Q: What does r²SCAN give for an H atom (of a hydroxyl; nearest O at 0.992 and 1.80 Å; its O has Ga at 1.92 Å (which has 4 O), In at 2.21 Å (5 O)) at interstitial H (charge -1; as a hydroxyl; nearest metals Ga at 2.5 Å, Zn at 2.7 Å, In at 2.8 Å, In at 3.1 Å and In at 3.1 Å) in reduced-density amorphous InGaZnO4 (ρ = 4.75 g cm⁻³) (remark: such values missed their lab check, which had only other elements; a learned potential made the glass; metals trap two of the electrons, and in HSE06 such forms are almost never as stable as charge +1; includes a lasting rearrangement of the glass)?
A: The C_Q(²H) is 0.216 MHz and the EFG asymmetry parameter η is 0.09.